Computed values

HfNb17C15 (space group Cm) | r²SCAN | unit-cell edge length a 10.50 Å | lattice parameter b 9.513 Å | lattice constant c 8.972 Å
PtTa2S4Se2, sheet | r²SCAN | unit-cell edge length a 3.329 Å | lattice parameter b 18.53 Å | distance between the outermost atomic planes 3.504 Å
Cu₄Al (space group P2₁3, cubic), Pb substituting for Al (Pb_Al), 12.5% Pb doping | r²SCAN | unit-cell edge length a 6.302 Å | ⟨d⟩ from the doped site to its 12 NNs 2.679 Å | change in average atomic volume 2.663 %
Hf3Ir2CuAl3 (space group P31m) | r²SCAN | unit-cell edge length a 7.193 Å | lattice constant c 3.337 Å
Ba₂Au₅Ga (space group I4mm, tetragonal) | r²SCAN | unit-cell edge length a 6.617 Å | lattice constant c 9.890 Å | crystal density 10.19 g/cm³ | average nearest-neighbor distance 2.775 Å | minimum distance between any two atoms 2.549 Å
ferroelectric orthorhombic hafnium oxide, Pb substituting for Hf (Pb_Hf), 25% Pb doping | r²SCAN | unit-cell edge length a 5.337 Å | lattice parameter b 5.079 Å | lattice constant c 5.126 Å | ⟨d⟩ from the doped site to its 7 NNs 2.245 Å | change in average atomic volume 4.056 %
UPtGa (space group P-62m, hexagonal) | PBEsol | unit-cell edge length a 6.898 Å | lattice constant c 4.091 Å | crystal density 14.86 g/cm³ | average nearest-neighbor distance 2.733 Å | average bond length from Pt to its 9 closest atoms 2.795 Å [lab value: a = 7.063 Å (Fe2P type)]
InAl₃AsSb₃ (space group Amm2, orthorhombic), Ge substituting for Al (Ge_Al) (next to 1 As and 3 Sb), 1 out of 12 | r²SCAN | unit-cell edge length a 4.373 Å | lattice parameter b 8.706 Å | lattice constant c 12.31 Å | ⟨d⟩ from the doped site to its 4 NNs 2.695 Å | change in average atomic volume 0.700 %
Zr4AlGe7 (space group C2) | r²SCAN | unit-cell edge length a 5.374 Å | lattice parameter b 5.374 Å | lattice constant c 15.32 Å
PtSeTe (space group P3m1, trigonal) | r2SCAN+rVV10 | unit-cell edge length a 3.901 Å | lattice constant c 20.72 Å
MgHg₃S₄ (space group P-43m, cubic) | r²SCAN | unit-cell edge length a 5.858 Å
Ba₂FeTaO₆ (barium iron tantalate) (space group Fm-3m, cubic), Mn substituting for Fe (Mn_Fe), 1 out of 4 | r²SCAN (remark: not the ground state) | unit-cell edge length a 8.112 Å | ⟨d⟩ from the doped site to its 6 NNs 2.055 Å | change in average atomic volume -0.161 %
In2Ga4P5As (space group P3m1) | r²SCAN | unit-cell edge length a 3.987 Å | lattice constant c 19.59 Å
KAuTe₂ (space group P4/mbm, tetragonal), As substituting for Te (As_Te), 1 out of 16 | HSE06 | unit-cell edge length a 8.284 Å | lattice constant c 3.990 Å | ⟨d⟩ from the doped site to its 2 NNs 2.493 Å | change in average atomic volume -0.873 %
TaMoRu₃Pt₃ (space group P-6m2, hexagonal), Co substituting for Pt (Co_Pt), 1 out of 9 | r²SCAN | unit-cell edge length a 5.519 Å | lattice constant c 4.401 Å | ⟨d⟩ from the doped site to its 12 NNs 2.699 Å | change in average atomic volume -1.271 %
BaSrZnAl (space group R3m) | r²SCAN | unit-cell edge length a 4.516 Å | lattice constant c 26.19 Å | crystal density 3.418 g/cm³ | average nearest-neighbor distance 3.028 Å | minimum distance between any two atoms 2.608 Å